Calculated properties

crystal  case  theory  remark  log₁₀(k/s⁻¹) for barrier crossing at 100 °C  log₁₀(k/s⁻¹) for barrier crossing at 200 °C  log₁₀(k/s⁻¹) for barrier crossing at 300 °C  log₁₀(k/s⁻¹) for barrier crossing at 400 °C
low-cristobalite SiO2(101) carrying 4.9 single (Q³) SiOH groups per 100 Å²  reaction O-H* + O-Mg(C5H5)* → (O)2Mg* + CpH (later ligand exchange; following O-H* + MgCp2 → O-Mg(C5H5)* + CpH; the grafted Mg is bonded to one O and one OH of the surface), computational cell spanning 1.63 nm^2  transition-state theory on HSE06-D3(BJ)//r2SCAN+rVV10 with a ωB97M-V cluster correction  r2SCAN+rVV10 missed its lab check on barriers; a lower path may exist; may be largely strain; the products lie above the transition state  8.5  9.4  9.9  10.3